Simulation summary

formula & symmetry & functional & result \\
\hline
CoAlSi & Pnma & r2SCAN & ΔH$_{f}$ -0.31 eV per atom \\
AgSe & Cmcm & r2SCAN & ρ 6.21 g/cm3; ΔE vs. competing phases 34 meV atom⁻¹; cohesive energy (E$_{coh}$) 2.77 eV per atom; N(E$_{F}$) 0.33 per eV per atom \\